Simulation summary

Calculations on LaPd2Al (R-3m) with DFT (PBEsol) yield an E_f of -0.85 eV/atom.
With PET-MAD-S 1.6 (machine-learned potential), we obtain for PtRhB2 (I-4m2) (at a pressure of 1.5 GPa) an average volume per atom of 13.2 Å3/atom.
Calculations on Zn3Se2O (Cmc21) with r2SCAN meta-GGA yield an average volume per atom of 18.3 Å3/atom.
With HSE06 hybrid DFT, we obtain for KInF2Cl2 (P4/mmm) an E_f of -2.17 eV/atom.
With vdW-DF-cx, we obtain for HfAuZn2 (Fm-3m) an E_f of -0.25 eV/atom.
Calculations on SrNbO3 (R-3c) with r2SCAN meta-GGA yield a n at 193 nm of 1.908 and an extinction coefficient κ (λ = 193 nm) of 1.526.
With PBEsol+D3, we obtain for SnCl3 (C2/m) (remark: without LO-TO splitting) a highest optical phonon frequency at Γ of 369 cm-1.
Calculations on ordered AuCd0.5Zn0.5 (P4/mmm) with r2SCAN meta-GGA yield a density of states N(E) averaged over approximately EF ± 0.2 eV of 0.231 states/eV per atom.
Calculations on PbCdSTe (Cm) with r2SCAN meta-GGA yield an average volume per atom of 27.4 Å3/atom.
With PET-OMat-S (machine-learned potential), we obtain for Ag2HgSnSTe3 (Cm) (at 8 GPa) (remark: without LO-TO splitting) a highest optical phonon frequency at Γ of 341 cm-1.
With BLYP, we obtain for LaNaOTe (P4/nmm) (remark: doubtful) a harmonic mean of the directional hole effective masses of 0.680 m₀.
Calculations on RuPdSi (P4/nmm) with r2SCAN meta-GGA yield an a-axis length of 3.912 angstrom, a density of 8.823 g/cm3, an average nearest-neighbour interatomic distance of 2.329 angstrom and an average nearest-neighbor distance around Ru (CN = 8) of 2.567 angstrom.
With r2SCAN meta-GGA, we obtain for MoTa2W3 (P4/mmm) an average volume per atom of 16.4 Å3/atom.
Calculations on CdBeZn2S4 (P3m1) (lattice fixed to that of MgBeZn2S4) with HSE06 hybrid DFT yield a calculated band gap of 3.09 eV.
Calculations on Sn2BiSbTe5 (R3m) with r²SCAN+rVV10 yield a calculated band gap of 0.00 eV.
Calculations on HfTaAl2 (P4/mmm) with DFT (PBEsol) yield a c33 of 192.1 GPa, a c44 of 117.6 GPa, a ħω_p (directional average) of 5.975 eV, an ab-plane unscreened plasma frequency of 5.976 eV, a c-axis unscreened plasma energy of 5.975 eV and an orientationally averaged ρλ figure of merit of 9.121 10⁻¹⁶ Ω m².
Calculations on ZrTi2MoGe2 (P4mm) with PET-OMat-S (machine-learned potential) yield an E_f of -0.48 eV/atom.
With DFT (PBEsol), we obtain for ordered In0.25Ga0.75As (Pmm2) ((010) in-plane biaxial strain of +1%) a calculated band gap of 0.00 eV. Experimentally, In0.25Ga0.75As (alloy, F-43m) has a band gap of 1.18 eV (film, strained on GaAs, optical measurement).
Calculations on ZnCdInPN4 (Pc) with WC yield a harmonic mean of the directional hole effective masses of 0.965 m₀.
With BLYP, we obtain for BaLaPt2Zn2 (P-3m1) (remark: doubtful) a density of states N(E) averaged over approximately EF ± 0.2 eV of 0.650 states/eV per atom.
Calculations on InNbO4 (Pnc2) (+1.2% biaxial strain in the (001) plane) with r²SCAN+D3(BJ) yield a lowest ω_opt(Γ) (< 0 if imaginary) of 127.3 cm-1, an average electronic part of the relative permittivity of 4.870 and a direction-averaged n(0) of 2.207.
Calculations on CaAg2In (Fm-3m) with r2SCAN meta-GGA yield an E_f of -0.31 eV/atom.
With DFT (PBEsol), we obtain for SrCaAs2 (P-6m2) an average volume per atom of 27.9 Å3/atom.
With HSE06+D3(BJ), we obtain for Ga2SeS (R3m) (+2% biaxial strain in the (0001) plane, other dimensions held) a calculated minimum direct band gap of 1.835 eV.